Computed values

the P42/mnm phase of SnO$_2$ containing 1.1×10²¹ lead atoms per cm³ in place of 4.17% of its tin atoms (periodically repeated neutral dopants, lattice constants fixed at the undoped r2SCAN values, no SOC) was studied in HSE06 on r2SCAN geometries (remark: this method missed its lab check), where its theoretical energy gap change due to doping, between the band edges of host character equals -0.111 eV.
A tellurium substitutional on carbon (Te_{C}) in beta-silicon carbide (charge +1, 1 unpaired electron) was studied in HSE06 (partly with r2SCAN force constants) + T-matrix (remark: not checked against measurements; the defect's scattering is probably a little low; a weak resonance can come from the cell's size; leaves out scattering by the defect's spin or reorientation), where its phonon frequency at the scattering resonance equals 4.0 THz.
the gas-phase reaction Si(OCH3)3(CH2CH2CH3) + cyclo[OSiH2OSiH2OSiH2] → Si(OCH3)2(CH2CH2CH3)(OSiH2OSiH2OSiH2OCH3) (second reactant: a molecular model of a siloxane ring of three Si; surface modeled: silica) was studied in transition-state theory with Eckart tunneling on PBE0-D3(BJ)//ωB97X-D3(BJ) (remark: not checked against measurements; a lower saddle may exist), where its log10(k∞/cm³ molecule⁻¹ s⁻¹) at 100 °C equals -22.5, its log10(k∞/cm³ molecule⁻¹ s⁻¹) at 200 °C equals -21.3, its log10(k∞/cm³ molecule⁻¹ s⁻¹) at 300 °C equals -20.5 and its log10(k∞/cm³ molecule⁻¹ s⁻¹) at 400 °C equals -19.9.
Within r2SCAN+rVV10, one NO molecule on free-standing monolayer h-BN with a six-atom hole (one ring) whose 6 rim atoms each carry one H (remark: r2SCAN+rVV10 missed its lab check on the few such cases measured; bonds of the sheet break open; the molecule pulls one of the sheet's atoms from its place; one such state, which may not be the lowest) is found to have an energy relative to the free gas (dissociated and chemisorbed) of -1.56 eV.
Within ωB97M-V//r2SCAN+rVV10, the reaction N-H* + HfCl4 → N-HfCl3* + HCl at a full inhibitor layer of trichloro(propyl)silane (bound by Si(nPr)Cl3 + H* → SiC3H7Cl2* + HCl; 2.6 per nm²), less one molecule per cell, on amorphous Si₃N₄ with 4.3×10¹⁴ cm⁻² NH₂ and 4.3×10¹⁴ cm⁻² NH (1.16 nm² cell) (remark: not checked against measurements; an unconfirmed saddle; its edge-sharing tetrahedra may be unusually reactive; one patch of a glass that a learned potential made; the slab has a lower form) is found to have an ETS − E(separated reactants) of 0.79 eV, an activation energy from the adsorbed state of 1.41 eV and an ETS(inhibited) − ETS(uninhibited), each at its best site of 2.11 eV.
t-HfO₂:Gd (P42/nmc) with 6.25% Gd on the cation sublattice and 1.56% charge-compensating V_O on the O sublattice (clamped to the polar phase's (111) plane at +3% biaxial strain, in its own lowest orientation, one quasi-random Hf30Gd2O63 cell) was studied in HSE06 on r2SCAN+rVV10 geometries (remark: not checked against measurements; the tetragonal cell is distorted, and is tetragonal only on average; 4f levels left out), where its theoretical band-gap energy (counting any defect levels) equals 5.91 eV.
Within r2SCAN+rVV10, Pd_6 supported on CH₃-passivated Si(111), every top-layer Si atom capped by a single CH₃ (lowest form found, unreacted with the surface) (remark: this method missed its lab check; may include a change of the surface itself; an atom lies within the surface; a much lower form may have been missed; rests on an intact structure that is metastable against reacting with the surface) is found to have an energy required to break up into separate 4- and 2-atom clusters on the surface of 2.52 eV.
Within optB88-vdW on rev-vdW-DF2 geometries, an ordered monolayer of the phosphonic acid C18H39O3P (R-PO(OH)2 → RPO3H* + H*, R = octadecyl, H* on a surface anion) on clean (1̄11) surface of monoclinic HfO₂ (2.29 molecules per nm², 1 per cell) (remark: not checked against measurements; protons moved, so the layer isn't quite the equation's product) is found to have a ΔE_rxn per molecule (vs uncoated surface + gas, negative if favourable) of -5.62 eV.
Gd-doped wurtzite GaN with Gd on 8.33% of cation sites ((0001) film at 0% biaxial strain, one quasi-random Ga44Gd4N48 cell) was studied in DFT (r2SCAN) (remark: the same calculation in r2SCAN+rVV10 missed its lab check), where its high-frequency dielectric constant perpendicular to the c axis equals 5.64 and its ε∞ parallel to c equals 5.78.
Within r2SCAN+rVV10//rev-vdW-DF2, splitting of chemisorbed HCl into chlorine and hydrogen adatoms on Mo(110) pre-covered by chlorine at 8.0 atoms/nm² (1.12 nm² cell) (remark: the same calculation in rev-vdW-DF2 missed its lab check on clean surfaces' barriers; the layer rearranges into a higher form than its reference, and a lower one may exist; any barrier to entering the layer is left out; the saddle is mainly another motion than the bond's breaking) is found to have an apparent activation barrier, referenced to the gas-phase reactant of 0.28 eV.
An O atom (in O4Ru; bonded to Ru, and to C of the surface) of reacted RuO4 (turned into CH3O4Ru (with CH3 from the slab, on Si)) on (101)-oriented α-cristobalite SiO₂ with surface concentrations of 2.4 × 10¹⁴ OSi(CH3)3/cm² and 2.4 × 10¹⁴ OH/cm² (coverage 0.61 per nm²) was studied in r2SCAN ΔSCF on r2SCAN+rVV10 geometries (remark: its lab check passed, but had no case like this; one of several forms of this termination; other products may be lower), where its initial-state contribution to the O 1s core-level shift relative to the substrate peak equals 1.49 eV.
Within r2SCAN+rVV10, a C atom (in C2H5; bonded to 3 H and C; one of 2 alike) of reacted GaEt3 (split into C2H5Ga (on Rh) and 2 × C2H5 (on Rh)) on pristine rhodium (111) substrate (coverage 1.01 per nm²) (remark: other products may be lower) is found to have a min. C-H bond distance of 1.09 Å, a largest bond length d(C–H) of 1.11 Å, a d(C–C) of 1.52 Å and a perpendicular height above the outermost heavy atom of the adsorbate-free substrate of 2.8 Å.
Within B2GP-PLYP-D3(BJ)//ωB97X-D3(BJ), the gas-phase dissociative ionization e⁻ + iBu → iPr + CH2⁺ + 2 e⁻ (parent molecule: isobutyl radical) (remark: not checked against measurements) is found to have a thermodynamic threshold energy at 0 K of 14.27 eV.
The reaction Si2H6(g) → SiH3* + SiH3* (dissociative adsorption; SiH3 goes to the Si atom and SiH3 to the Sn atom) at the two atoms of one dimer (bare Si and bare Sn) on otherwise H-covered Si(001)-2×1 (2.36 nm² cell) was studied in rev-vdW-DF2//r2SCAN+rVV10 (remark: not checked against measurements; one fragment hasn't reached its own site; other bonds change too), where its reaction energy with the separated reactants as the zero of energy, to the product equals -0.44 eV.
the gas-phase dissociative ionization e⁻ + GaMe2(OSiMe3) → GaMe2 + OSiMe3⁺ (rearranged) + 2 e⁻ was studied in PBE0-D3(BJ)//ωB97X-D3(BJ) (remark: not checked against measurements), where its thermodynamic threshold energy at 0 K equals 10.71 eV.
the gas-phase ion-pair formation e⁻ + Y(iPr-fmd)2 → Y(iPr-fmd)⁺ + iPr-fmd⁻ + e⁻ (iPr-fmd: N,N'-diisopropylformamidinato) was studied in ωB97M-V//ωB97X-D3(BJ) (remark: not checked against measurements), where its thermodynamic threshold energy at 0 K equals 7.65 eV.
An O atom (bonded to 2 In and 1 Ga at 1.91 to 2.12 Å) in amorphous InGaZnO4 of low density (4.75 g/cm³) (defect-free, quenched sample 4) was studied in r2SCAN with semicore states (remark: such values missed their lab check; a learned potential made the glass), where its ¹⁷O NMR quadrupolar coupling parameter C_Q equals 5.94 MHz.
a Si dangling bond, Si_3 backbonds, near the SiO₂/Si₀.₇₅Ge₀.₂₅(001) interface with Si₀.₇₅Ge₀.₂₅ pseudomorphic to Si (0.8 Å into the Si0.75Ge0.25 from interface 2, total charge 0, reaction: Si-H → bare Si + H on a nearby anion) was studied in HISS (remark: one path at one site in one model; the same calculation in HSE06 missed its lab check), where its Ea (forward) equals 3.06 eV, its Ea,rev equals 0.14 eV and its reaction energy (negative = exothermic) equals 2.92 eV.
Within r2SCAN+rVV10, a surface Zr atom (bonded to 6 O, and to O of the adsorbate; 1.6 Å below the adsorbate-free surface's top heavy atom; one of 2 alike) beside intact adsorbed acetylacetone (enol) on hydroxylated (1̄11) face of monoclinic-phase ZrO₂ bearing 4.5 bridging OH groups per square nanometer (coverage 0.75 per nm²) (remark: at best metastable, as a reacted form is lower; a bond of the surface opens) is found to have a min. Zr-O bond distance of 2.02 Å, a largest bond length d(Zr–O) of 2.31 Å and a r(Zr_surf–O_ads) of 2.48 Å.
An inhibitor layer of butyltrihydroxysilane (bound by Si(nBu)(OH)3 → SiC4H11O3* + ½ H2) on clean (0001) surface of ruthenium (1.57 nm² cell) was studied in RPBE//r2SCAN+rVV10 (remark: r2SCAN+rVV10 missed its lab check on layers' densities and losses), where its coverage at saturation, defined by site exhaustion or by further molecules gaining over 1.3 eV less than the first equals 4.4 molecules per nm².
Within DFT (r2SCAN), O-vacancy defect near the interface of an amorphous HfO₂ film on amorphous InGaZnO₄ (0.0 Å into the amorphous HfO2 from interface 1, total charge +2, reaction: H in the O vacancy + H on a nearby anion → the vacancy + H2) (remark: one path at one site in one model; may include a change elsewhere in the stack; the products have a lower arrangement; only H's modes are counted; not checked against measurements) is found to have a ΔE_ZPE‡ (forward, H) of -0.102 eV, a ZPE correction to Ea,fwd with D in place of H of -0.072 eV, a change in reverse barrier height due to zero-point energy, H case of -0.011 eV, a ΔZPE‡_rev (D) of -0.008 eV, a ΔE_ZPE (reaction, H) of -0.091 eV and a ZPE(final state) − ZPE(initial state), D isotope of -0.065 eV.
Within ωB97X-D3(BJ), the transition state of the gas-phase oxidative addition WCp2 + CH4 → WH(CH3)Cp2 (triplet path) is found to have an imaginary-mode wavenumber (magnitude) of 858 cm⁻¹, a sum of Hirshfeld charges on the atoms of the first reactant of 0.01 e and a net spin population on the first reactant fragment of 1.87.
Within harmonic transition-state theory on r2SCAN+rVV10//rev-vdW-DF2, loss of one H atom from adsorbed CH₃N to the surface, forming CH₂N* and H*, on Si-terminated MoSi₂(112) in the tetragonal phase (remark: the same calculation in rev-vdW-DF2 missed its lab check on barriers; the surface itself rearranges; the barrier may be too low, as DFT didn't follow the whole path) is found to have a 200 °C forward rate constant, log10(k/s⁻¹) of -1.5, a 300 °C forward rate constant, log10(k/s⁻¹) of 1.0, a 400 °C forward rate constant, log10(k/s⁻¹) of 2.8 and a log10 of the site-normalized backward rate constant in s⁻¹ at unit coverages, 300 °C of 1.9.
the CO(ads) layer on TiSi₂(131) (C54 phase, Si/Ti-term., a < b < c) (1.11 nm² cell) was studied in optB88-vdW//rev-vdW-DF2 (remark: not checked against measurements), where its adsorption energy per adsorbate averaged over the adlayer, 0.9 per square nanometre, negative if bound equals -1.81 eV, its adsorption energy per adsorbate averaged over the adlayer, 3.6 per square nanometre, negative if bound equals -1.48 eV, its adsorption energy per adsorbate averaged over the adlayer, 5.4 per square nanometre, negative if bound equals -1.37 eV, its adsorption energy per adsorbate averaged over the adlayer, 7.2 per square nanometre, negative if bound equals -1.32 eV, its adsorption energy per adsorbate averaged over the adlayer, 9.0 per square nanometre, negative if bound equals -1.23 eV and its adsorption energy per adsorbate averaged over the adlayer, 10.9 per square nanometre, negative if bound equals -1.09 eV.